| Crystal | Symmetry | Case | Functional | Remark | Result |
|---|---|---|---|---|---|
| orthorhombic intermetallic MgPtZn (0 4 1) | No. 63 | - | r2SCAN meta-GGA | - | γ_surf 1.2 J m-2 |
| monoclinic Ag2Te3S | No. 9 | - | HSE06 hybrid DFT | - | calculated minimum direct energy gap 1.73 eV; calculated band gap with SOC 1.45 eV; ρ_calc 5.77 g/cm3; decomposition energy ΔE_d (compound minus competing phases) 28 meV per atom |
| trigonal AgScSe2 (silver scandium selenide) | No. 164 | (10-13) facet | r2SCAN meta-GGA | perhaps lowered by a distortion | γ_surf 0.5 J m-2 |
| tetragonal intermetallic Ti2WPd | No. 123 | - | r2SCAN meta-GGA | - | magnetization M 0.0 μB/atom |
| rhombohedral MgZnO2 (magnesium zinc oxide) | No. 166 | - | HSE06 hybrid DFT | - | enthalpy of formation -2.1 eV per atom |
| YHf3N4 | P63/mmc | (0001) surface | r2SCAN meta-GGA | - | work function 3.6 eV |
| TiWAl6 | P4/mmm | (112) surface | r2SCAN meta-GGA | - | γ_surf 1.6 J m-2 |
| hexagonal Sc4Al3C6 (scandium aluminum carbide) | No. 194 | - | r2SCAN meta-GGA | - | calculated band gap 0.0 eV |